{"compound": "reconstructed, initially unterminated m-HfO₂(001) with 2 F substituting for each O (8.5 per nm²)", "system": "recoil ejection of HfF5 from the surface, outward-normal kick to the whole HfF₅ group incl. shared ligands, 1 Hf-O, 1 Hf-F and 5 F-Hf bonds to the surface, Hf 1.57 Å below the highest atom, 1.06 nm² cell, 0 K, one trajectory, 9.425 eV recoil, departing fragment = kicked atoms plus ligands that stayed on them, minus any that broke away", "method": "r²SCAN molecular dynamics", "remark": "may be off, as the trajectory didn't conserve energy well", "Δz of the departing fragment at 23.04 fs [Å]": 0.56, "Δz of the departing fragment at 47.04 fs [Å]": 1.05, "Δz of the departing fragment at 77.04 fs [Å]": 1.54, "Δz of the departing fragment at 112.64 fs [Å]": 2.00, "Δz of the departing fragment at 169.64 fs [Å]": 2.51, "Δz of the departing fragment at 253.64 fs [Å]": 3.01}